Calculated properties

According to hybrid DFT (HSE06), the $\mathrm{Nb_{Hf}}$-$\mathrm{Si_{Hf}}$ complex in m-HfO$_{2}$ (net spin 0 μB at charge +1 and 1 μB at charge 0) (remark: the host also self-traps holes; such values missed their lab check) has an emission FWHM at 0 K for hole capture in charge state 0 of 0.56 eV.
At the DD-r2SCAN level, the $\mathrm{Sb_{Si}}$-$\mathrm{Te_{Si}}$ complex in c-Si (net spin 0 μB at charge +3 and 1 μB at charge +2) (remark: the pair isn't bound at some charges; such values missed their lab check) shows an emission FWHM at 0 K for electron capture in charge state +3 of 0.10 eV.
According to HISS, a $\mathrm{Pt_{i}}$ center in α-Al$_{2}$O$_{3}$ (R-3c, No. 167) (net spin 0 μB at charge +2 and 1 μB at charge +1) (remark: such values missed their lab check) has an emission FWHM at 0 K for electron capture in charge state +2 of 0.59 eV and an emission FWHM at 0 K for hole capture in charge state +1 of 0.62 eV.
According to DD-r2SCAN, the $\mathrm{V_{O}}$-$\mathrm{H_{i}}$ complex in ZrHfO$_{4}$ (Pc, No. 7) (on the O site with 2 Hf + 1 Zr neighbours at a mean 2.11 Å, net spin 0 μB at charge +3 and 1 μB at charge +2) (remark: one charge is never the lowest (negative U); the pair isn't bound at some charges; such values missed their lab check) has an emission FWHM at 0 K for electron capture in charge state +3 of 0.49 eV.
At the HISS level, a $\mathrm{Se_{O}}$ center in m-ZrO$_{2}$ (on the O site with 3 Zr neighbours at a mean 2.09 Å, net spin 0 μB at charge +2 and 1 μB at charge +1, in a metastable form at charge +2) (remark: it has rearranged away from the named sites; one charge is never the lowest (negative U); the host also self-traps holes; such values missed their lab check) shows an emission FWHM at 0 K for hole capture in charge state +1 of 0.56 eV.
At the hybrid DFT (HSE06) level, a vacancy of Si next to interstitial F in 4H-SiC (P63mc) (on the hexagonal site of Si, net spin 1 μB at charge 0 and 2 μB at charge -1) (remark: the spin is unsure; may be a broken-symmetry spin state; such values missed their lab check) shows an emission FWHM at 0 K for electron capture in charge state 0 of 0.29 eV and an emission FWHM at 0 K for hole capture in charge state -1 of 0.36 eV.
At the HISS level, the $\mathrm{Be_{C}}$-$\mathrm{H_{i}}$ complex in diamond (C) (net spin 1 μB at charge 0 and 0 μB at charge -1) (remark: such values missed their lab check) shows an emission FWHM at 0 K for electron capture in charge state 0 of 0.56 eV and an emission FWHM at 0 K for hole capture in charge state -1 of 0.44 eV.
According to HISS, the $\mathrm{Cd_{Ga}}$-$\mathrm{Cd_{Ga}}$ complex in wurtzite GaN (P6$_{3}$mc, No. 186) (net spin 3 μB at charge +1 and 2 μB at charge 0) (remark: the spin is unsure; such values missed their lab check) has an emission FWHM at 0 K for electron capture in charge state +1 of 0.40 eV.
At the hybrid DFT (HSE06) level, C on N's site next to a vacancy of Al in wurtzite AlN (P63mc) (net spin 0 μB at charge -2 and 1 μB at charge -3, in a metastable form at charge -2) (remark: the pair isn't bound at some charges; such values missed their lab check) shows an emission FWHM at 0 K for electron capture in charge state -2 of 0.49 eV and an emission FWHM at 0 K for hole capture in charge state -3 of 0.47 eV.
According to HISS, a $\mathrm{Zr_{Y}}$ center in cubic Y$_{2}$O$_{3}$ (on the Y site with 6 O neighbours at a mean 2.28 Å, net spin 1 μB at charge 0 and 0 μB at charge -1, in a metastable form at charge -1) (remark: a lower electronic state was found; the host also self-traps holes; such values missed their lab check) has an emission FWHM at 0 K for hole capture in charge state -1 of 0.49 eV.